Simulation summary

When interstitial rhodium in m-hafnium oxide (charge -1, atom: Hf with 7 O at 2.10 to 2.30 Å and 1 Rh at 2.71 Å, 2.7 Å from the defect) is calculated with r2SCAN, the ground-state Bader charge of Hf is 2.53 e and the change in Hf Bader charge relative to the perfect crystal is -0.12 e.